Computed values

When S on N's site next to a vacancy of B in BN [F-43m] (charge -1, spin 1/2, about C3v symmetry, nucleus: B with 4 N at 1.49 to 1.58 Å, 2.83 Å from the atom with the most spin, mean of 6 alike) is calculated with DD-PBE0 on HSE06 geometries, the ¹¹B isotropic HFCC is -4.84 MHz, the A_dip(¹¹B) (A∥ = A_iso + 2A_dip) is 0.92 MHz, the nuclear quadrupole coupling constant of ¹¹B is -0.93 MHz and the spin-up minus spin-down electron count in the atom's Voronoi cell is -0.002 electrons.